Calculated properties

Compound  Symmetry  Method  Hyperbolic bandwidth [eV]  Interband ε_2 averaged over 800–2500 nm
hexagonal UPd2Al3  P6/mmm  DFT (r2SCAN)  0.00  39
hexagonal Mg4Al3  P6/mmm  DFT (r2SCAN)  0.00  60
trigonal SrYPt2P2  P-3m1  DFT (r2SCAN)  0.42  22
Co4Ga  I4/m  DFT (r2SCAN)  0.00  30
monoclinic AgZnGa4  P2/c  DFT (r2SCAN)  0.00  80
Mg2Ni3Sn2  R3m  DFT (r2SCAN)  0.00  26
orthorhombic Sc3Pt4Zn4  Immm  DFT (r2SCAN)  0.00  51
tetragonal Ba2RhPd3Bi4  P-4m2  r2SCAN+rVV10  0.00  28